First-principles data

| Formula | Space group | Case | measured | Theory | Remark | Result |
|---|---|---|---|---|---|---|
| rhombohedral cadmium sulfide (CdS) | R3m | +3% [1-100] uniaxial strain, lateral dimensions fixed | unstrained CdS (wurtzite, P63mc): band gap = 2.42 eV (at Γ) | hybrid DFT (HSE06) | - | computed minimum vertical band gap 2.088 eV; E_strain 5.109 meV atom⁻¹; applied uniaxial stress (σ > 0 for tension) 2.482 GPa |
| tetragonal Cd₄SSe₂Te | P4/mmm | at 3 gigapascals | - | hybrid DFT (HSE06) | - | electronic density of states near the Fermi level (within about 0.2 eV) 0.059 states/eV per atom |
| tetragonal NbTaSr₂N₂O₄ | P4cc | - | - | DFT (PBEsol) | - | formation energy per atom -2.45 eV atom⁻¹ |
| rhombohedral gold(I) cyanide (AuCN) | R3m | - | - | rVV10 | - | average electron effective mass 0.45 m0 |
| rhombohedral Zn₇Nb₆ | R-3m | - | - | hybrid DFT (HSE06) | - | average volume per atom 15.6 Å³ per atom |
| trigonal Zr₃V₂S₃Se₇ | P3m1 | - | - | vdW-DF-C09 | - | net spin moment 0.15 μ_B/atom |
| rhombohedral nickel diselenide (NiSe₂) | R-3m | in the NiS₂ lattice | - | HSE06+D3(BJ) | doubtful: it relaxed to a cell whose proportions differ from the given one's by over 8% | electronic density of states near the Fermi level (within about 0.2 eV) 0.433 states/eV per atom; ⟨vF⟩ 4.996 10⁵ m/s |
| MgYRh2Ge2 | P-3m1 | - | - | DFT (PBEsol) | - | elastic constant C33 162.3 GPa; elastic constant C44 60.19 GPa; polycrystalline Poisson's ratio ν (Hill average) 0.286; longitudinal sound speed in the polycrystalline material 5.089 km s⁻¹; transverse acoustic velocity vT in polycrystalline form 2.786 km s⁻¹; Debye temperature derived from elastic moduli 359.3 K |
| orthorhombic Zn₂NiIr₂OsTa₂ | C222 | at 5 gigapascals | - | DFT (PBEsol) | - | electronic density of states near the Fermi level (within about 0.4 eV) 0.413 states/eV per atom |
| monoclinic Hf₃Si₃N₈ | C2 | under biaxial strain of -0.5% in the (001) plane | - | DFT (PBEsol) | - | average volume per atom 11.4 Å³ per atom |
| trigonal Ti₂TaO₆ | P312 | - | - | DFT (PBEsol) | - | electronic density of states near the Fermi level (within about 0.4 eV) 0.577 states/eV per atom; DOS spin polarization near EF 26.72 %; max. atomic spin moment ms 0.297 Bohr magnetons; ΔE relative to the P-31m ordered structure (67% unlike pairs) 52.14 meV atom⁻¹ |
| orthorhombic WNb₂VSe₈ | Pmm2 | - | - | r2SCAN+rVV10 | doubtful | DOS spin polarization near EF -18.31 % |
| tetragonal Al₃FeSc₄ | P4/mmm | - | - | DFT (PBEsol) | - | formation energy per atom -0.42 eV atom⁻¹ |
| orthorhombic ZnAgTe₂ | Amm2 | - | - | hybrid DFT (HSE06) | - | electronic density of states near the Fermi level (within about 0.4 eV) 0.454 states/eV per atom |
| SrMnSb2 | P4/nmm | - | - | DFT (r2SCAN) | - | lattice constant a 4.412 Å; unit-cell edge length c 11.69 Å; mass per unit volume 5.638 g/cm3; nearest-neighbor distance averaged over all atoms 3.019 Å |
| BaCaZr2O6 | Amm2 | - | - | mBJ | - | average electron effective mass 0.87 m0 |